Computed values

Crystal  Symmetry  Case  Theory  Remark  Result
amorphous InZnO_x (In/Zn = 5/1)  -  O atom (bonded to 3 In and 1 Zn; to 4 In without the defect; 2.80 Å from the defect) at an O vacancy (charge +2; the missing O was bonded to 1 In and 2 Zn; nearest metals In at 2.2 Å, Zn at 2.3 Å, Zn at 2.5 Å, In at 3.2 Å and In at 3.7 Å)  DFT (r2SCAN)  not checked against measurements; a learned potential made the glass; without the cell's charged background, about 0.2 eV higher per unit of positive charge; with the core hole its sign may differ  O 1s BE shift (initial state only) vs. mean O BE of the defect-free film -0.21 eV; initial-state oxygen 1s core-electron binding energy minus that of the same atom without the defect -0.03 eV
gaseous CrCp(NH2)  -  name: amido(cyclopentadienyl)chromium  CCSD(T)//ωB97X-D3(BJ)  not checked against measurements  vertical ionization energy 6.88 eV; first adiabatic ionization energy 6.53 eV; adiabatic electron affinity (AEA) 0.23 eV; vertical detachment energy of the anion 1.16 eV
gallium arsenide (GaAs)  -  Mo interstitial migration, path: the lowest for long-range travel, charge +2  DFT (r2SCAN)  a change of spin could lower the barrier; this method missed its lab check  lowest principal value of the elastic dipole difference, saddle point minus orientation-averaged ground state (positive = expansive) 4.4 eV; middle eigenvalue of ΔP = P<sub>saddle</sub> − ⟨P<sub>ground</sub> state⟩, with ⟨ ⟩ the average over orientations (positive for lattice expansion) 7.9 eV; highest principal value of the activation elastic dipole tensor (saddle point minus orientation-averaged ground state, positive for expansion) 8.3 eV
a-InGaZnO<sub>4</sub> model prepared by cooling at 3 K/ps  -  O atom (bonded to 2 In, 1 Ga and 1 Zn; to 1 In, 1 Ga and 1 Zn without the defect; 3.33 Å from the defect) at interstitial H (charge -1; as a hydroxyl; nearest metals Ga at 2.4 Å, Zn at 2.4 Å, In at 2.5 Å, In at 2.8 Å and Ga at 3.3 Å)  DFT (r2SCAN)  such values missed their lab check; a learned potential made the glass; it may ionize in a larger cell; metals trap two of the electrons, and in HSE06 such forms are almost never as stable as charge +1; includes a lasting rearrangement of the glass  ¹⁷O quadrupole coupling constant (C_Q) -2.42 MHz; asymmetry η<sub>Q</sub> of the quadrupole coupling tensor 0.34
the gas-phase abstraction Co(tmeda)Cl2 + NH2 → Co(CH3N(CH3)CH2CHN(CH3)CH3)Cl2 + NH3  -  tmeda: tetramethylethylenediamine  PBE0-D3(BJ)//ωB97X-D3(BJ)  the same calculation in ωB97M-V missed its lab check on activation energies; spin-contaminated  TS enthalpy relative to isolated reactants (triplet surface, T = 298 K) -22.8 kJ/mol
HF<sub>2</sub>⁻-mediated Si–O bond scission in the SiO<sub>2</sub> model cluster Si(OH)<sub>2</sub>F-OSiH<sub>3</sub> in water  -  6 added explicit waters, c(etchant) = 1 mol/L, along the associative path  ωB97M-V/C-PCM//B3LYP-D4  this method missed its lab check; the change with temperature is unreliable  log10(k<sub>Eyring</sub>/s⁻¹) per bond at 80 °C with 1 mol/L etchant 4.8
hafnium zirconium oxide (HfZrO<sub>4</sub>)  No. 7  Sc on the Hf site complexed with Si on the Hf site (ScHf–SiHf), polar orthorhombic phase, Hf and Zr in alternate (001) planes, charge 0, spin 1/2, about C1 symmetry, nucleus: Zr with 7 O at 2.04 to 2.34 Å, 3.53 Å from the atom with the most spin  hybrid DFT (HSE06)  a lower, rearranged state exists  e²qQ/h (⁹¹Zr) -33.5 MHz; asymmetry of the EFG tensor 0.88; atomic spin population (Voronoi partitioning) -0.002 electrons; spin-up minus spin-down s occupation in the atom's PAW sphere -0.001 electrons; N<sub>d</sub>↑ − N<sub>d</sub>↓ in the atom's PAW sphere -0.001 electrons
SiClF<sub>3</sub>(a) → SiF<sub>3</sub>(a) + Cl(a) on Si-terminated t-WSi<sub>2</sub>(112) predosed to a coverage of 9.6 F atoms/nm²  -  simulation cell of 1.24 nm² in the surface plane  harmonic transition-state theory on optB88-vdW//rev-vdW-DF2  the same calculation in rev-vdW-DF2 missed its lab check on clean surfaces' barriers; the surface itself rearranges; the layer rearranges into a higher form than its reference, and a lower one may exist; an adsorbed state may be short-lived; the barrier may be too high, as the path starts above the reactants' lowest state; may include a further rebuilding of the surface  log10 of the reverse rate coefficient in s⁻¹ per surface site at 300 °C, for unit coverages of the reacting species -4.0
antipolar orthorhombic (Pbca) Hf0.5Zr0.5O2 with Sr on 3.12% of the cation sites and Ta on 6.25% of the cation sites  -  stress-free, one quasi-random Zr15Hf14Ta2SrO64 cell  DFT (r2SCAN)  not checked against measurements  shortest edge length of the pseudo-cubic unit cell 5.033 Å; intermediate edge length of the pseudocubic cell 5.090 Å; longest edge of the pseudocubic cell 5.256 Å
C  Fd-3m  N on C's site next to Si on C's site, charge 0, spin 1/2, about Cs symmetry, nucleus: C with 4 C at 1.53 to 1.55 Å, 2.34 Å from the atom with the most spin, mean of 2 alike  PBEsol on HSE06 geometries  -  isotropic HFCC for ¹³C 36.4 MHz; dipolar part of the ¹³C hyperfine interaction, (A∥ − A<sub>iso</sub>)/2 3.00 MHz; atomic spin population (Voronoi partitioning) 0.031 electrons
gas-phase addition of H<sub>2</sub>O to copper mono(acetylacetonate) affording CuH(acac)(OH)  -  acac: acetylacetonate  ωB97X-D3(BJ)  a species has a lower, rearranged form  Hirshfeld charge of the copper atom in the product 0.59 e
unsupported (011) nanosheet comprising 8 cationic layers of orthorhombic Pca21-HfO<sub>2</sub>  -  polar c axis, 37 Å² surface cell with 4 H<sub>2</sub>O adsorbed per face and 1 H⁺ moved from the P+ face to the P− face  one-shot HSE06 on r2SCAN+rVV10 orbitals and geometries  not checked against measurements; some molecules are loosely bound and turn easily; sensitive to the arrangement of H; the k-mesh can miss a band edge  electron affinity (EA) based on the bulk conduction band edge, on the face with negative polarisation charge 0.79 eV